Computed values

We ran r2SCAN+rVV10 on monoclinic Ce2 K3 S6 V1 [C2/m] and found that its minimum V–S interatomic distance is 2.61 Å, its minimum Ce–S interatomic distance is 2.79 Å and its minimum K–S interatomic distance is 3.12 Å.

When tetragonal Ba1 Fe1 Ni1 P2 [I-4m2] is calculated with r²SCAN, the minimum Fe–P interatomic distance is 2.25 Å, the minimum Ni–P interatomic distance is 2.25 Å and the minimum Ba–P interatomic distance is 3.37 Å.